{"formula": "unpassivated germanium (100) in the p(2×2) tilted-dimer structure", "case": "C atom (in C2H5; bonded to 2 H and C, and to Ge of the surface) of reacted AlEt3 (split into C4H10Al (on Ge) and C2H5 (on Ge)), coverage 0.78 per nm²", "xc": "PBEsol ΔSCF on r2SCAN+rVV10 geometries", "remark": "its lab check passed, but had no case like this; other products may be lower", "core-level C 1s binding energy (from the vacuum level of the adsorbate-free surface, calibrated to one measured line) [eV]": 288.69}
{"formula": "4H-silicon carbide", "case": "Mg atom occupying a Si lattice site complexed with interstitial C, 4H polytype, charge +1, Cs symmetry, local vibrational mode: the 8th highest of 8, in a phonon gap", "xc": "r2SCAN", "share of the mode's kinetic energy (on a Si 2.54 Å from the defect's Mg, the lower in share of 2 such)": 0.04}
{"formula": "gaseous As(CF3)2", "case": "name: bis(trifluoromethyl)arsenic", "xc": "binary-encounter-Bethe (BEB) theory on G0W0 levels//ωB97X-D3(BJ)", "remark": "not checked against measurements", "electron energy at the peak of the ionization cross section [eV]": 106}
{"formula": "cubic diamond (carbon)", "case": "substitutional Se atom, charge +1, spin 1/2, about Cs symmetry, nucleus: C with 4 C at 1.54 to 1.57 Å, 2.93 Å from the atom with the most spin", "xc": "HSE06", "isotropic ¹³C hyperfine coupling a [MHz]": 34.9, "axial ¹³C hyperfine coupling b (A∥ = a + 2b) [MHz]": 0.97, "net spin on the atom (in its Voronoi cell) [electrons]": 0.011, "net s spin on the atom (in its PAW sphere) [electrons]": 0.005, "net p spin on the atom (in its PAW sphere) [electrons]": 0.004}
{"formula": "monoclinic HfO2 (-111) surface, originally unterminated, in which S replaces O at 3.1 per square nanometre", "case": "recoil ejection of S from the surface, kick along the outward normal to the S atom, which has 2 S-Hf bonds to the surface and is outermost, 1.31 nm² cell at 0 K", "xc": "r2SCAN", "mean length of its S-Hf bonds to the surface (before the kick) [Å]": 2.45, "Bader charge of the kicked S (before the kick) [e]": -1.07, "mean Bader charge of the Hf bonded to it (before the kick) [e]": 2.48}
{"formula": "α-germanium monoselenide", "sg": "Pnma", "case": "Sc atom occupying a Ge lattice site", "xc": "DD-RSH-CAM", "distance from the Sc atom to its nearest neighbour, Se (charge +1) [Å]": 2.67, "displacement of the Sc atom from the lattice site (charge +1) [Å]": 0.41, "distance from the Sc atom to its nearest neighbour, Se (charge 0) [Å]": 2.66, "displacement of the Sc atom from the lattice site (charge 0) [Å]": 0.43, "distance from the Sc atom to its nearest neighbour, Se (charge -1) [Å]": 2.61, "displacement of the Sc atom from the lattice site (charge -1) [Å]": 0.46}
{"formula": "aluminum nitride", "case": "C atom occupying a N lattice site complexed with a Ti atom occupying an Al lattice site, charge +1, spin 1/2, about C3v symmetry, nucleus: Al with 4 N at 1.89 to 1.90 Å, 4.32 Å from the atom with the most spin, mean of 6 alike", "xc": "HSE06", "remark": "the isotropic part lacks core polarization", "principal ²⁷Al hyperfine value (smallest in size) [MHz]": -0.63, "principal ²⁷Al hyperfine value (middle in size) [MHz]": 0.83, "principal ²⁷Al hyperfine value (largest in size) [MHz]": -0.88}
{"formula": "bare Al(111)", "case": "ordered monolayer of the sulfonic acid C6H6O3S (R-SO3H → RSO3* + ½ H2, R = phenyl), 4.84 molecules per nm², 2 per cell", "xc": "r2SCAN+rVV10 on rev-vdW-DF2 geometries", "remark": "not checked against measurements", "work function of the uncoated surface [eV]": 4.16}
{"formula": "gallium(III) nitride", "case": "Os atom occupying a Ga lattice site, in its lowest form at each charge", "xc": "HSE06", "remark": "not checked against measurements", "lowest principal value of the elastic dipole (positive if it expands the crystal) (charge +1, Fermi level at the valence band top) [eV]": 1.5, "middle principal value of the elastic dipole (positive if it expands the crystal) (charge +1, Fermi level at the valence band top) [eV]": 6.2, "highest principal value of the elastic dipole (positive if it expands the crystal) (charge +1, Fermi level at the valence band top) [eV]": 6.2}
{"formula": "gallium(III) arsenide", "case": "Ta at an interstitial site, charge +2, spin 3/2, about Td symmetry, nucleus: As with 4 Ga at 2.37 to 2.47 Å, 5.05 Å from the atom with the most spin, mean of 4 alike", "xc": "PBEsol on HSE06 geometries", "quadrupole coupling eQVzz/h of ⁷⁵As [MHz]": 57.4, "net spin on the atom (in its Voronoi cell) [electrons]": 0.008}
{"formula": "silicon", "case": "substitutional C atom complexed with a substitutional Pt atom, net spin 0 μB at charge 0 and 1 μB at charge -1", "xc": "r2SCAN", "remark": "from an extrapolated curve; such barriers missed their lab check, and real ones can be far lower", "classical capture barrier from the configuration-coordinate curves (hole capture at charge -1) [eV]": 1.29}
{"formula": "a-Ga2O3", "case": "Ga atom (neighbours O at 1.89, 1.90 and 1.93 Å; nearest metal Ga at 2.99 Å; 2.29 Å from the defect) with the most spin in its sphere at an O vacancy holding one H (charge 0; as H on metal; the missing O was bonded to 4 Ga; nearest metals Ga at 1.7 Å, Ga at 2.2 Å, Ga at 2.2 Å, Ga at 2.3 Å and Ga at 3.4 Å)", "xc": "LAK on r2SCAN geometries", "remark": "a learned potential made the glass; this form is never the stable one in HSE06", "net s spin on the atom (in its PAW sphere) [electrons]": 0.254, "net p spin on the atom (in its PAW sphere) [electrons]": 0.123, "net d spin on the atom (in its PAW sphere) [electrons]": -0.010}
{"formula": "transition state 2 for aqueous-phase rupture of the Al–O bond by HF plus H3O⁺ in an Al(OH)F(H2O)-OAl(OH)2(H2O) cluster representing Al2O3", "case": "3 further explicit waters, etchant at 1 mol/L, its parts already together, a path on which the metal first binds the new group; at this point: Al-O breaks", "xc": "B3LYP-D4/C-PCM", "magnitude of the imaginary frequency [cm-1]": 43}
{"formula": "amorphous multicomponent oxide with In, Ga and Zn cations in a mole ratio of 10:1:1", "case": "O atom (bonded to 4 In; 3.04 Å from the defect) at an O vacancy holding one H (charge +1; as H on metal; the missing O was bonded to 2 In and 1 Ga; nearest metals Ga at 2.0 Å, In at 2.3 Å, In at 2.7 Å, Zn at 3.7 Å and Ga at 3.8 Å)", "xc": "r2SCAN", "remark": "such values missed their lab check; a learned potential made the glass", "quadrupole coupling C_Q of ¹⁷O [MHz]": -3.62, "field-gradient asymmetry η": 0.54}
{"formula": "elementary step SiH2I2* → SiHI2* + H* on NbSi2(10-12) (Si termination) with N(CH3)2 pre-adsorbed at 3.9 per nm²", "case": "1.53 nm² cell", "xc": "harmonic transition-state theory on r2SCAN+rVV10//rev-vdW-DF2", "remark": "the same calculation in rev-vdW-DF2 missed its lab check on clean surfaces' barriers; the surface itself rearranges; a bond is so stretched that an adsorbate may be little more than its pieces; the layer rearranges into a higher form than its reference, and a lower one may exist; an adsorbed state may be short-lived; only an estimate, as no saddle converged", "log10 of the backward rate constant in s⁻¹ (300 °C, per site at unit coverages)": 3.0}
{"formula": "H-terminated GaN(0001)", "case": "neutral S atom on N's site, H on three top atoms in four, 1.05 nm² cell", "xc": "r2SCAN+rVV10", "remark": "the polar slab has an unscreened field; the reference has a trapped carrier, so it depends on that one's depth", "Bader charge of the S atom (in the second atomic layer) [e]": -1.02, "Bader charge of the S atom (in the fourth atomic layer) [e]": -1.06, "Bader charge of the S atom (in the sixth atomic layer) [e]": -1.06}
{"formula": "one incorporated water molecule, molecular or as an OH pair, in amorphous In-Zn-O with atomic ratio In:Zn = 2:1", "case": "Fermi level at the conduction band minimum, against water vapour", "xc": "HSE06", "remark": "a learned potential made the glass; not checked against measurements, and a related check on crystals missed; without dispersion", "standard deviation over sites beside voids of the formation energy (charge 0, as two hydroxyls) [eV]": 0.53, "standard deviation over sites beside voids of the formation energy (charge 0, as a whole molecule) [eV]": 0.31}
{"formula": "second transition state in the aqueous cleavage of the Si-O bond of Si(OH)3-OH by H2PO4⁻", "case": "3 further explicit waters, etchant at 1 mol/L, associative path; at this point: 2 H transfers", "xc": "ωB97M-V/SMD//B3LYP-D4", "Si-O Wiberg bond order (bond to the leaving group)": 0.67, "intrinsic atomic orbital charge on the central Si [e]": 1.88, "intrinsic atomic orbital charge on the leaving O [e]": -0.89}
{"formula": "amorphous multicomponent oxide with In, Ga and Zn cations in a mole ratio of 1:2:1", "case": "O atom (bonded to 3 Ga and 1 Zn; 2.93 Å from the defect) at an O vacancy holding one H (charge +1; as H on metal; the missing O was bonded to 1 In and 2 Ga; nearest metals Ga at 1.8 Å, In at 2.3 Å, Zn at 2.8 Å, Zn at 2.8 Å and Zn at 3.1 Å)", "xc": "LAK on r2SCAN geometries", "remark": "such values missed their lab check; a learned potential made the glass", "quadrupole coupling C_Q of ¹⁷O [MHz]": -2.06}
{"formula": "α-cristobalite SiO2(101) with 4.9 single silanols per nm²", "case": "band of the umbrella of CH3 bonded to Si (3 modes per cell) at the reacting site before the step O-SiMe3* + MgCp2 → O-Mg(C5H5)* + Si(C5H5)Me3 (earlier: SiMe3(NMe2) binds at O-H and loses NMe2 as HNMe2), 1.6 nm² cell", "xc": "r2SCAN+rVV10", "remark": "such values missed their lab check in r2SCAN+rVV10", "harmonic wavenumber (intensity-weighted mean) [cm-1]": 1272, "harmonic wavenumber with D in place of H [cm-1]": 1013}
{"formula": "amorphous multicomponent oxide with In, Ga and Zn cations in a mole ratio of 1:3:6", "case": "O atom (bonded to 1 In, 2 Ga and 1 Zn; 2.58 Å from the defect) at an O vacancy (charge 0; the missing O was bonded to 1 Ga and 3 Zn; nearest metals Zn at 1.7 Å, Zn at 1.7 Å, Zn at 1.9 Å, Ga at 2.1 Å and Ga at 3.3 Å)", "xc": "LAK on r2SCAN geometries", "remark": "such values missed their lab check; a learned potential made the glass", "quadrupole coupling C_Q of ¹⁷O [MHz]": 4.49}
{"formula": "Mo", "sg": "Im-3m", "case": "Ta-O pair (Ta on Mo's site and interstitial O), 108-site supercell, 3.76 Å apart, sharing no host neighbours, O beside 4 Mo", "xc": "r2SCAN", "shortest O-Mo distance [Å]": 1.94}
{"formula": "reaction NiCp(NO)* → Ni(cyclo[CCHCHCHCH])(NO)* + H* on Al/Ni-terminated NiAl(110) precovered with 3.0 (Cp) per nm²", "case": "1.64 nm² cell", "xc": "harmonic transition-state theory on RPBE//rev-vdW-DF2", "remark": "may be too fast, as any rise to the separated fragments isn't counted; the reactant is unbound in this method, so this means little", "log10 of the forward rate constant in s⁻¹ (200 °C)": -6.8, "log10 of the forward rate constant in s⁻¹ (300 °C)": -3.4, "log10 of the forward rate constant in s⁻¹ (400 °C)": -0.9}
{"formula": "atomic H adsorbed on Si-terminated tetragonal MoSi2(112) precovered with 9.7 CO per nm²", "case": "1.24 nm² cell", "xc": "rev-vdW-DF2", "remark": "the surface itself rearranges; the layer rearranges into a lower form than its reference; may include a further rebuilding of the surface", "shortest bond from adsorbate H to surface Si [Å]": 1.49}